Calculated properties

Calculations on Al randomly substituted for Mo in AlMo3 [No. 223] (Mo-site fraction 8%, overall site fraction 6.2/100, no phonons, direction-averaged) with PBEsol + Kubo-Greenwood (remark: not checked against measurements) yield a residual resistivity ρ0 of 128 μΩ-cm and a residual resistivity per unit defect concentration of 20 μΩ cm per % of sites.

Calculations on Zr randomly substituted for Si in ZrSi2 [No. 63] (Si-site fraction 4%, overall site fraction 2.9/100, no phonons, direction-averaged) with PBEsol + Kubo-Greenwood (remark: not checked against measurements; many defects may have changed form on relaxing) yield a residual resistivity ρ0 of 144 μΩ-cm and a residual resistivity per unit defect concentration of 49 μΩ cm per % of sites.